Simulation summary

1. Sn4AuCs3 in R3m: r2SCAN magnetic moment 0.00 μB per atom
2. NaCsO in R-3m: rev-vdW-DF2 magnetic moment 0.00 μB per atom
3. Ga2Ru2Ca3Si4 in Immm: r2SCAN magnetic moment 0.00 μB per atom
4. CuPS in Pnma: HSEsol magnetic moment 0.00 μB per atom
5. GaPtNa2 in P63/mmc: r²SCAN+rVV10 magnetic moment 0.00 μB per atom
6. Cr2NaKTe4 in Imma: r2SCAN magnetic moment 0.75 μB per atom
7. Th2AsON in I-4m2: HSE06 magnetic moment 0.00 μB per atom
8. Hf2BaRaO6 in P4/mmm: r2SCAN magnetic moment 0.00 μB per atom
9. LuCs3Br6 in R-3c: r2SCAN magnetic moment 0.00 μB per atom
10. MoNb2Ti in Immm: r2SCAN magnetic moment 0.00 μB per atom
11. RhSi in P63/mmc: r2SCAN magnetic moment 0.00 μB per atom
12. Pt3Tc in Pm-3m: r2SCAN (remark: the magnetic order is undecided) magnetic moment 0.83 μB per atom
13. Ti2Hf2SbAs in P4mm: r2SCAN magnetic moment 0.00 μB per atom
14. SnAgMg in R-3m: r2SCAN magnetic moment 0.00 μB per atom
15. TiPtF6 in R-3: r2SCAN magnetic moment 0.00 μB per atom
16. CaCuO4B in Pmma: r2SCAN (remark: the magnetic order is undecided) magnetic moment 0.06 μB per atom